Simulation summary

## AgInSb (Ima2)
AM05 results
density of states within about 0.2 eV of the Fermi level: 0.419 states/eV per atom

## BaCaMg (I4mm), (110) biaxial strain, ε = +1%
WC results
remark: doubtful: it relaxed to a cell whose proportions differ from the given one's by over 8%
density of states within about 0.2 eV of the Fermi level: 0.895 states/eV per atom
mean Fermi velocity: 3.728 10⁵ m/s
energy relative to the unstrained cell: 0.988 meV/atom
mean in-plane stress, positive in tension: 0.445 GPa

## Ga4N3P (P3m1)
DFT (LDA) results
density of states within about 0.2 eV of the Fermi level: 0.057 states/eV per atom

## HgPdAu6 (I4/mmm)
HSEsol results
remark: doubtful
density of states within about 0.2 eV of the Fermi level: 0.272 states/eV per atom

## Sn3S5Te (Cm), keeping the W3S5Te lattice
r2SCAN+D3(BJ) results
density of states within about 0.2 eV of the Fermi level: 0.319 states/eV per atom

## AuIn2 (Fm-3m), ε_[110] = +0.75%, uniaxial
DFT-PBEsol results
density of states within about 0.2 eV of the Fermi level: 0.344 states/eV per atom
mean Fermi velocity: 11.57 10⁵ m/s
energy relative to the unstrained cell: 0.039 meV/atom
uniaxial stress, positive in tension: 0.259 GPa

## Ti2Rh6B (Fm-3m)
vdW-DF3-opt1 results
density of states within about 0.2 eV of the Fermi level: 0.578 states/eV per atom

## Sc2Te (I4/mmm)
hybrid DFT (HSE06) results
density of states within about 0.2 eV of the Fermi level: 0.746 states/eV per atom
shear modulus (Hill average): 35.70 GPa
Young's modulus (Hill average): 92.77 GPa
elastic constant C11: 111.8 GPa
elastic constant C12: 68.54 GPa
elastic constant C13: 49.30 GPa

## MoCo3 (Pmmn)
PBEsol+SOC results
density of states within about 0.2 eV of the Fermi level: 0.925 states/eV per atom
largest spin moment on one atom: 0.656 μB
largest orbital moment on one atom, in size: 0.030 μB

## Ca2Si3 (C2/m)
DFT (LDA) results
remark: doubtful
density of states within about 0.2 eV of the Fermi level: 0.395 states/eV per atom

## W2PtPd3 (Pmm2)
HSE12s results
density of states within about 0.2 eV of the Fermi level: 0.414 states/eV per atom

## Hg2SeTe (R3m)
r2SCAN+rVV10 results
density of states within about 0.2 eV of the Fermi level: 0.412 states/eV per atom
mean Fermi velocity: 4.920 10⁵ m/s

## HfAu4Zn (Cmmm)
DFT (r2SCAN) results
density of states within about 0.2 eV of the Fermi level: 0.345 states/eV per atom
Drude plasma energy (mean over directions): 4.772 eV
resistivity times mean free path, ρλ (mean over directions): 16.69 10⁻¹⁶ Ω m²

## HfZrMoZn (P4mm)
HISS results
density of states within about 0.2 eV of the Fermi level: 0.714 states/eV per atom
mean Fermi velocity: 4.424 10⁵ m/s

## LuCoZn (Imma)
MGGAC results
density of states within about 0.2 eV of the Fermi level: 0.556 states/eV per atom

## Li5In4 (P-3m1)
LDA (VWN) results
density of states within about 0.2 eV of the Fermi level: 0.170 states/eV per atom

## LaCuAuGe2 (I-4m2)
hybrid DFT (HSE06) results
density of states within about 0.2 eV of the Fermi level: 0.200 states/eV per atom

## VSn (P6/mmm)
hybrid DFT (HSE06) results
density of states within about 0.2 eV of the Fermi level: 0.486 states/eV per atom

## ScTiNi4Al2 (P4/mmm)
DFT (LDA) results
density of states within about 0.2 eV of the Fermi level: 0.645 states/eV per atom

## TaRh3 (P63/mmc)
DFT (LDA) results
density of states within about 0.2 eV of the Fermi level: 0.606 states/eV per atom

## MgNi2Ga (P4/mmm)
SCAN results
density of states within about 0.2 eV of the Fermi level: 0.550 states/eV per atom
mean Fermi velocity: 4.658 10⁵ m/s

## Mg3Pd4Al2 (P-3m1)
r2SCAN+SOC results
density of states within about 0.2 eV of the Fermi level: 0.351 states/eV per atom

## Ca2PtInN (P4/mmm)
DFT (r2SCAN) results
density of states within about 0.2 eV of the Fermi level: 0.671 states/eV per atom

## HfAuCuIn (F-43m), keeping the HfPdCuIn lattice
MS1 results
density of states within about 0.2 eV of the Fermi level: 0.304 states/eV per atom
mean Fermi velocity: 7.594 10⁵ m/s

## epsilon1-Cu3Ge (Pmmn), +2% biaxial strain in the (010) plane
PBEsol+D3(BJ) results
density of states within about 0.2 eV of the Fermi level: 0.281 states/eV per atom

## TiMoRu6 (P4/mmm)
hybrid DFT (HSE06) results
density of states within about 0.2 eV of the Fermi level: 0.863 states/eV per atom

## Ti3WPd2 (Cmmm), at 3 GPa
DFT (LDA) results
density of states within about 0.2 eV of the Fermi level: 0.904 states/eV per atom

## NbW2Pd3 (P4/mmm)
DFT-PBEsol results
density of states within about 0.2 eV of the Fermi level: 0.663 states/eV per atom
shear modulus (Hill average): 112.8 GPa
Young's modulus (Hill average): 295.0 GPa
elastic constant C11: 508.7 GPa
elastic constant C12: 82.01 GPa
elastic constant C13: 182.3 GPa

## Ga5N2P2As (R3m), on the lattice of Al5N2P2As
optB88-vdW results
density of states within about 0.2 eV of the Fermi level: 0.057 states/eV per atom

## Nb2W3C2N3 (P-6m2)
r2SCAN+SOC results
density of states within about 0.2 eV of the Fermi level: 0.255 states/eV per atom

## CoPtGe (F-43m)
DFT-PBEsol results
density of states within about 0.2 eV of the Fermi level: 0.576 states/eV per atom
mean Fermi velocity: 5.006 10⁵ m/s
shear modulus (Hill average): 56.46 GPa
Young's modulus (Hill average): 154.7 GPa
elastic constant C11: 292.8 GPa
elastic constant C12: 150.2 GPa

## Ti2InB6 (R-3m)
SCAN results
density of states within about 0.2 eV of the Fermi level: 0.195 states/eV per atom